Relaxed structures from a DFT study of Ta at the Σ9 (221)[1-10] symmetric tilt grain boundary in fcc Ir

They can include metastable forms and reference structures, such as a clean host or a free molecule. Learned potentials proposed many of the starting structures, and made any amorphous part.

A bicrystal and its third vector (Ir151Ta), relaxed in r2SCAN:
152
Lattice="5.4376 8.1564 0.005 -5.4376 8.1564 0.005 0 0.0152 24.9707" pbc="T T T"
Ir -3.398 6.166 0.542
Ir -0.681 6.166 0.542
Ir 2.04 6.167 0.547
Ir -0.681 14.324 0.547
Ir -2.039 8.349 1.171
Ir -4.76 8.351 1.17
Ir 0.682 8.351 1.165
Ir 3.398 8.351 1.165
Ir -0.68 2.528 1.717
Ir -3.398 10.686 1.723
Ir -0.68 10.686 1.718
Ir 2.039 10.684 1.722
Ir -2.039 4.749 2.4
Ir 0.68 4.748 2.398
Ir -2.039 12.907 2.408
Ir 0.679 12.905 2.398
Ir -3.405 7.012 3.053
Ir -0.674 7.012 3.053
Ir 2.04 7.018 3.055
Ir -0.681 15.174 3.055
Ir 0.681 1.138 3.678
Ir -2.039 9.291 3.657
Ir 0.679 9.294 3.678
Ir 3.398 9.293 3.676
Ir -0.678 3.394 4.307
Ir 2.04 3.393 4.31
Ir -0.681 11.55 4.31
Ir 2.037 11.55 4.312
Ir -2.039 5.66 4.975
Ir 0.669 5.669 4.952
Ir 3.398 5.655 4.974
Ir 0.69 13.826 4.952
Ir -3.396 7.947 5.601
Ir -0.683 7.947 5.601
Ir 2.035 7.946 5.608
Ir 4.761 7.946 5.603
Ir 0.686 2.036 6.245
Ir -2.039 10.199 6.24
Ir 0.673 10.192 6.245
Ir 3.398 10.19 6.247
Ir -0.677 4.275 6.876
Ir 2.043 4.279 6.886
Ir -0.683 12.435 6.886
Ir 2.037 12.432 6.881
Ir 0.692 6.539 7.495
Ir -2.039 6.566 7.502
Ir 3.398 6.57 7.5
Ir 0.667 14.696 7.495
Ir -3.389 8.843 8.176
Ir -0.689 8.843 8.171
Ir 2.032 8.836 8.175
Ir 4.765 8.836 8.175
Ir 0.684 2.935 8.806
Ir 0.675 11.092 8.806
Ir 3.398 11.092 8.814
Ta -2.039 11.075 8.893
Ir -3.404 5.217 9.419
Ir -0.674 5.217 9.419
Ir 2.041 5.222 9.422
Ir -0.682 13.378 9.422
Ir -4.751 7.496 10.074
Ir -2.039 7.477 10.071
Ir 0.672 7.496 10.079
Ir 3.398 7.486 10.063
Ir -0.685 1.542 10.774
Ir -3.399 9.667 10.792
Ir -0.68 9.667 10.788
Ir 2.044 9.699 10.779
Ir -2.039 3.888 11.3
Ir 0.687 3.893 11.319
Ir 0.672 12.049 11.319
Ir -2.039 12.049 11.356
Ir -3.401 6.072 11.933
Ir -0.677 6.072 11.933
Ir 2.038 6.086 11.941
Ir -0.679 14.242 11.941
Ir 0.676 2.027 13.045
Ir -2.039 10.161 13.045
Ir 0.683 10.183 13.045
Ir 3.398 10.177 13.041
Ir -3.401 7.985 13.647
Ir -0.677 7.985 13.647
Ir 4.757 7.992 13.646
Ir 2.04 7.992 13.651
Ir -2.039 5.659 14.206
Ir 0.681 5.655 14.21
Ir 3.398 5.665 14.21
Ir 0.679 13.811 14.21
Ir -0.679 3.438 14.894
Ir 2.041 3.435 14.896
Ir -0.682 11.591 14.896
Ir 2.039 11.594 14.899
Ir 0.679 1.168 15.547
Ir -2.039 9.322 15.547
Ir 0.68 9.325 15.547
Ir 3.398 9.327 15.548
Ir -3.399 7.048 16.161
Ir -0.68 7.048 16.161
Ir 2.038 7.051 16.165
Ir -0.678 15.208 16.165
Ir -2.039 4.793 16.793
Ir 0.681 4.794 16.801
Ir -2.039 12.953 16.799
Ir 0.678 12.95 16.801
Ir -0.68 2.525 17.46
Ir -3.398 10.681 17.47
Ir -0.68 10.681 17.465
Ir 2.039 10.681 17.465
Ir -4.757 8.393 18.101
Ir -2.039 8.392 18.096
Ir 0.679 8.393 18.096
Ir 3.398 8.393 18.096
Ir -3.399 6.148 18.726
Ir -0.68 6.148 18.726
Ir 2.039 6.149 18.731
Ir -0.679 14.306 18.731
Ir -2.039 3.905 19.361
Ir 0.68 3.905 19.366
Ir -2.039 12.061 19.366
Ir 0.679 12.061 19.366
Ir -0.68 1.616 19.99
Ir -3.399 9.773 20
Ir -0.68 9.773 19.995
Ir 2.039 9.772 19.995
Ir -4.758 7.505 20.658
Ir -2.039 7.505 20.656
Ir 0.68 7.505 20.663
Ir 3.398 7.505 20.657
Ir -3.399 5.249 21.291
Ir -0.679 5.249 21.291
Ir 2.039 5.249 21.296
Ir -0.68 13.405 21.296
Ir 0.679 2.971 21.912
Ir -2.039 11.128 21.912
Ir 0.68 11.127 21.912
Ir 3.398 11.128 21.912
Ir -3.397 8.863 22.57
Ir -0.681 8.863 22.565
Ir 2.04 8.863 22.565
Ir 4.757 8.863 22.565
Ir -2.039 6.643 23.248
Ir 3.398 6.643 23.246
Ir 0.68 6.642 23.251
Ir 0.68 14.799 23.251
Ir -0.679 4.306 23.797
Ir 2.038 4.306 23.802
Ir -0.679 12.462 23.802
Ir 2.038 12.462 23.801
Ir 0.679 2.122 24.422
Ir -2.039 10.28 24.422
Ir 0.68 10.279 24.422
Ir 3.398 10.281 24.424

A bicrystal and its third vector (Ir75Ta), relaxed in r2SCAN:
76
Lattice="5.4376 0 -0.0001 2.7188 8.1564 0.008 -0.0006 0.0248 24.9859" pbc="T T T"
Ir 4.757 6.169 0.543
Ir 7.479 6.169 0.543
Ir 0.681 0.201 1.177
Ir 3.4 0.194 1.164
Ir 2.041 2.529 1.722
Ir 4.758 2.529 1.722
Ir 3.4 4.752 2.395
Ir 6.118 4.751 2.405
Ir 4.758 7.015 3.055
Ir 7.479 7.015 3.054
Ir 0.681 1.132 3.663
Ir 3.4 1.143 3.685
Ir 2.042 3.393 4.312
Ir 4.757 3.393 4.312
Ir 3.4 5.683 4.942
Ir 6.118 5.645 4.974
Ir 4.762 7.94 5.61
Ir 7.475 7.94 5.609
Ir 0.681 2.028 6.242
Ir 3.4 2.042 6.251
Ir 2.04 4.272 6.892
Ir 4.759 4.272 6.892
Ir 6.118 6.51 7.493
Ir 3.4 6.561 7.505
Ir 2.039 0.681 8.176
Ir 4.76 0.681 8.176
Ir 3.4 2.93 8.822
Ta 6.118 2.915 8.887
Ir 2.048 5.219 9.426
Ir 4.751 5.219 9.426
Ir 3.399 7.515 10.103
Ir 6.118 7.47 10.059
Ir 2.042 1.516 10.796
Ir 4.757 1.516 10.796
Ir 3.399 3.903 11.336
Ir 6.118 3.898 11.354
Ir 2.043 6.09 11.949
Ir 4.756 6.09 11.949
Ir 0.68 2.02 13.055
Ir 3.399 2.045 13.058
Ir 4.761 8.001 13.665
Ir 7.474 8.001 13.665
Ir 3.399 5.673 14.223
Ir 6.118 5.678 14.23
Ir 2.038 3.45 14.912
Ir 4.76 3.45 14.912
Ir 0.68 1.18 15.558
Ir 3.399 1.184 15.558
Ir 4.757 7.064 16.183
Ir 7.478 7.064 16.183
Ir 3.399 4.811 16.812
Ir 6.117 4.81 16.811
Ir 2.039 2.541 17.478
Ir 4.758 2.541 17.478
Ir 0.68 0.255 18.11
Ir 3.399 0.255 18.109
Ir 4.758 6.167 18.744
Ir 7.477 6.167 18.744
Ir 3.399 3.924 19.38
Ir 6.117 3.923 19.379
Ir 2.039 1.636 20.007
Ir 4.758 1.636 20.007
Ir 3.398 7.527 20.679
Ir 6.117 7.527 20.677
Ir 2.039 5.272 21.308
Ir 4.758 5.272 21.308
Ir 3.398 2.994 21.927
Ir 6.117 2.993 21.925
Ir 2.039 0.732 22.579
Ir 4.758 0.732 22.579
Ir 3.399 6.663 23.26
Ir 6.117 6.665 23.264
Ir 2.039 4.329 23.815
Ir 4.758 4.33 23.815
Ir 3.399 2.15 24.439
Ir 6.117 2.146 24.439

A bicrystal and its third vector (Ir37Ta), relaxed in r2SCAN:
38
Lattice="2.7188 0 0 0 8.1564 0.0118 -0.0001 0.0361 25.0168" pbc="T T T"
Ir 2.039 6.162 0.539
Ir 0.679 0.192 1.17
Ir 2.038 2.519 1.722
Ir 0.679 4.741 2.389
Ir 2.038 7.004 3.048
Ir 0.679 1.128 3.665
Ir 2.038 3.387 4.315
Ir 0.679 5.661 4.938
Ir 2.038 7.924 5.615
Ir 0.679 2.025 6.244
Ir 2.038 4.254 6.909
Ir 0.679 6.502 7.49
Ir 2.038 0.672 8.176
Ta 0.679 2.909 8.899
Ir 2.038 5.222 9.43
Ir 0.679 7.502 10.093
Ir 2.038 1.486 10.832
Ir 0.679 3.916 11.383
Ir 2.038 6.112 11.963
Ir 0.679 2.061 13.087
Ir 2.039 8.028 13.689
Ir 0.679 5.708 14.25
Ir 2.039 3.481 14.938
Ir 0.679 1.208 15.583
Ir 2.039 7.093 16.212
Ir 0.679 4.84 16.836
Ir 2.039 2.57 17.503
Ir 0.679 0.284 18.138
Ir 2.039 6.196 18.77
Ir 0.679 3.951 19.405
Ir 2.039 1.665 20.033
Ir 0.679 7.556 20.706
Ir 2.039 5.303 21.333
Ir 0.679 3.023 21.951
Ir 2.039 0.763 22.608
Ir 0.679 6.695 23.291
Ir 2.039 4.358 23.837
Ir 0.679 2.179 24.467
